{"formula": "InYAl2N4", "sg": "P3m1", "case": "-3% biaxial strain in the (0001) plane", "xc": "DFT-PBEsol", "energy relative to the unstrained cell [meV/atom]": 20.08, "mean in-plane stress, positive in tension [GPa]": -8.315}